DFT results

Task: estimate the r²SCAN result for LiAlW2Si3N8 in P21/m.
Answer: density 6.58 g/cm³, energy above competing phases 36 meV/atom and cohesive energy 6.03 eV/atom

Q: What does r²SCAN give for Zr2Co2GeTe in R3m?
A: The density is 7.89 g/cm³, the energy above competing phases is -14 meV/atom and the cohesive energy is 5.21 eV/atom.

Task: estimate the r²SCAN result for Li₆CaBiSb₂ in Immm (without spin polarization).
Answer: density 3.87 g/cm³, cohesive energy 2.60 eV/atom and states at Fermi level 0.31 per eV per atom

Q: What does r²SCAN give for TiNi₇BeGa₃ in P2/m?
A: The density is 8.24 g/cm³, the energy above competing phases is 105 meV/atom, the cohesive energy is 4.46 eV/atom and the states at Fermi level is 0.69 per eV per atom.

Q: What does r2SCAN+rVV10 give for CuN₃ (copper(I) azide) in I4₁/amd?
A: The density is 3.85 g/cm³, the energy above competing phases is 598 meV/atom and the cohesive energy is 4.07 eV/atom.
Experimentally, CuN3 (I41/a) has a density of 3.26 g/cm³.

Task: estimate the r2SCAN+rVV10 result for Lu₃Se₄ in R3̄m.
Answer: density 7.95 g/cm³, cohesive energy 5.45 eV/atom and states at Fermi level 0.204 per eV per atom

Task: estimate the r²SCAN result for MgNiP in F4̄3m.
Answer: density 4.40 g/cm³, cohesive energy 3.73 eV/atom and states at Fermi level 0.52 per eV per atom

Task: estimate the r2SCAN+rVV10 result for La2SF4 in R-3m.
Answer: density 5.73 g/cm³ and cohesive energy 6.24 eV/atom

Q: What does r2SCAN+rVV10 give for Ba₂Sr₄Au₃Bi₃ in I4/mmm?
A: The density is 7.87 g/cm³, the energy above competing phases is 36 meV/atom and the cohesive energy is 3.58 eV/atom.

Task: estimate the r²SCAN result for Sc15W8Ru24N12 in P-3.
Answer: density 9.95 g/cm³, energy above competing phases 76 meV/atom, cohesive energy 6.55 eV/atom and states at Fermi level 0.55 per eV per atom

Q: What does r²SCAN give for Ta₃W₂B₁₂ in Immm?
A: The density is 11.09 g/cm³, the energy above competing phases is 60 meV/atom, the cohesive energy is 7.21 eV/atom and the states at Fermi level is 0.22 per eV per atom.

Q: What does r²SCAN give for YZrCoNiSb₂ in R3m?
A: The density is 7.56 g/cm³, the energy above competing phases is 24 meV/atom and the cohesive energy is 4.90 eV/atom.

Task: estimate the r²SCAN result for AuS in Imma.
Answer: density 6.53 g/cm³ and cohesive energy 3.27 eV/atom

Q: What does r2SCAN+rVV10 give for Li2ZnBr4 in Pnma?
A: The density is 3.54 g/cm³, the energy above competing phases is 19 meV/atom and the cohesive energy is 2.96 eV/atom.

Q: What does r²SCAN give for perovskite barium stannate?
A: The density is 7.16 g/cm³, the energy above competing phases is -36 meV/atom and the cohesive energy is 5.23 eV/atom.
Measurements on BaSnO3 (Pm-3m) find a density of 7.238 g/cm³.

Task: estimate the r²SCAN result for Pd₄Ag₃Zn in P4/mmm.
Answer: density 10.88 g/cm³, energy above competing phases 10 meV/atom, cohesive energy 3.52 eV/atom and states at Fermi level 0.31 per eV per atom